Computed values

HSE06 run on orthorhombic LaCrS3(010) surface (Pnma, No. 62), 7.5 Å thick layer finished: average nearest-neighbour interatomic distance = 2.416 Å, distance between the top and bottom atomic planes of the slab = 7.077 Å, closest atom–atom distance = 2.282 Å
r2SCAN run on trigonal MgZrSb2(10-10) surface (P-3m1, No. 164), 14.1 Å thick layer finished: average nearest-neighbour interatomic distance = 2.895 Å, distance between the top and bottom atomic planes of the slab = 13.19 Å, closest atom–atom distance = 2.814 Å
r2SCAN run on monoclinic KAg3Te2(110) surface (C2/m, No. 12), 13.0 Å thick layer finished: average nearest-neighbour interatomic distance = 2.880 Å, distance between the top and bottom atomic planes of the slab = 11.88 Å, closest atom–atom distance = 2.635 Å
HSE06 run on rhombohedral KTaO3 (KTO) (R-3, No. 148), (11-20) surface plane, 5.4 Å thick layer finished: average nearest-neighbour interatomic distance = 2.006 Å, distance between the top and bottom atomic planes of the slab = 4.781 Å, closest atom–atom distance = 1.770 Å